DFT results

beta-SiC, Ca_C center, charge +3, 1 unpaired electron, Ca relaxed off the site by PBEsol (partly with r²SCAN force constants) + T-matrix (remark: not checked against measurements; the defect's scattering is probably a little low; a weak resonance can come from the cell's size; leaves out scattering by the defect's spin or reorientation; from a small supercell, whose images affect the defect strongly) => resonant phonon-scattering frequency 3.3 THz